Computed values

Within r²SCAN+rVV10, amorphous ITO (In:Sn = 92:8) (remark: a learned potential made the glass) is found to have a harmonic heat capacity at 500 K of 0.414 J g⁻¹ K⁻¹ and a harmonic heat capacity at 600 K of 0.425 J g⁻¹ K⁻¹.
Within r²SCAN+rVV10, amorphous Al67Si33 oxide (remark: a learned potential made the glass) is found to have a harmonic heat capacity at 100 K of 0.240 J g⁻¹ K⁻¹, a harmonic heat capacity at 150 K of 0.406 J g⁻¹ K⁻¹, a harmonic heat capacity at 200 K of 0.550 J g⁻¹ K⁻¹, a harmonic heat capacity at 250 K of 0.670 J g⁻¹ K⁻¹, a harmonic heat capacity at 300 K of 0.767 J g⁻¹ K⁻¹ and a harmonic heat capacity at 400 K of 0.908 J g⁻¹ K⁻¹.
Within r²SCAN+rVV10, amorphous C:H (34 at.% H, 1.743 g/cm3) (remark: a learned potential made the glass) is found to have a harmonic heat capacity at 100 K of 0.232 J g⁻¹ K⁻¹, a harmonic heat capacity at 150 K of 0.405 J g⁻¹ K⁻¹, a harmonic heat capacity at 200 K of 0.587 J g⁻¹ K⁻¹, a harmonic heat capacity at 250 K of 0.774 J g⁻¹ K⁻¹, a harmonic heat capacity at 300 K of 0.960 J g⁻¹ K⁻¹ and a harmonic heat capacity at 400 K of 1.31 J g⁻¹ K⁻¹.
amorphous silicon aluminum boron oxide (Al/(Si+Al+B) = 0.21, B/(Si+Al+B) = 0.14) was studied in r²SCAN+rVV10 (remark: a learned potential made the glass; the cells have voids), where its harmonic heat capacity at 500 K equals 1.00 J g⁻¹ K⁻¹ and its harmonic heat capacity at 600 K equals 1.07 J g⁻¹ K⁻¹.
amorphous Fe-P-B (18 at.% P and 15 at.% B, balance Fe) was studied in r²SCAN (remark: a learned potential made the glass), where its harmonic heat capacity at 100 K equals 0.239 J g⁻¹ K⁻¹, its harmonic heat capacity at 150 K equals 0.346 J g⁻¹ K⁻¹, its harmonic heat capacity at 200 K equals 0.411 J g⁻¹ K⁻¹, its harmonic heat capacity at 250 K equals 0.452 J g⁻¹ K⁻¹, its harmonic heat capacity at 300 K equals 0.479 J g⁻¹ K⁻¹ and its harmonic heat capacity at 400 K equals 0.511 J g⁻¹ K⁻¹.
amorphous Ge31S50Se19 was studied in r²SCAN+rVV10 (remark: a learned potential made the glass), where its harmonic heat capacity at 500 K equals 0.447 J g⁻¹ K⁻¹ and its harmonic heat capacity at 600 K equals 0.452 J g⁻¹ K⁻¹.
amorphous Co-Ta-Fe-B (20 at.% Ta, 15 at.% Fe and 6 at.% B, balance Co) was studied in r²SCAN (remark: a learned potential made the glass), where its harmonic heat capacity at 100 K equals 0.174 J g⁻¹ K⁻¹, its harmonic heat capacity at 150 K equals 0.228 J g⁻¹ K⁻¹, its harmonic heat capacity at 200 K equals 0.257 J g⁻¹ K⁻¹, its harmonic heat capacity at 250 K equals 0.273 J g⁻¹ K⁻¹, its harmonic heat capacity at 300 K equals 0.283 J g⁻¹ K⁻¹ and its harmonic heat capacity at 400 K equals 0.295 J g⁻¹ K⁻¹.
amorphous zirconium magnesium oxide (Mg/(Zr+Mg) = 0.43) was studied in r²SCAN+rVV10 (remark: a learned potential made the glass), where its harmonic heat capacity at 500 K equals 0.654 J g⁻¹ K⁻¹ and its harmonic heat capacity at 600 K equals 0.676 J g⁻¹ K⁻¹.
amorphous As31Ag11S58 was studied in r²SCAN+rVV10 (remark: a learned potential made the glass), where its harmonic heat capacity at 500 K equals 0.449 J g⁻¹ K⁻¹ and its harmonic heat capacity at 600 K equals 0.454 J g⁻¹ K⁻¹.
Within r²SCAN+rVV10, amorphous titanium silicon niobium oxide (Si/(Ti+Si+Nb) = 0.33, Nb/(Ti+Si+Nb) = 0.32) (remark: a learned potential made the glass) is found to have a harmonic heat capacity at 100 K of 0.233 J g⁻¹ K⁻¹, a harmonic heat capacity at 150 K of 0.358 J g⁻¹ K⁻¹, a harmonic heat capacity at 200 K of 0.458 J g⁻¹ K⁻¹, a harmonic heat capacity at 250 K of 0.536 J g⁻¹ K⁻¹, a harmonic heat capacity at 300 K of 0.598 J g⁻¹ K⁻¹ and a harmonic heat capacity at 400 K of 0.684 J g⁻¹ K⁻¹.
amorphous B-N-C (29 at.% N and 28 at.% C, balance B, 3.231 g/cm3) was studied in r²SCAN+rVV10 (remark: a learned potential made the glass; the glass is under strong stress), where its harmonic heat capacity at 500 K equals 1.31 J g⁻¹ K⁻¹ and its harmonic heat capacity at 600 K equals 1.48 J g⁻¹ K⁻¹.
Within r²SCAN+rVV10, amorphous Sb18Ge17Te65 (remark: a learned potential made the glass) is found to have a harmonic heat capacity at 500 K of 0.211 J g⁻¹ K⁻¹ and a harmonic heat capacity at 600 K of 0.211 J g⁻¹ K⁻¹.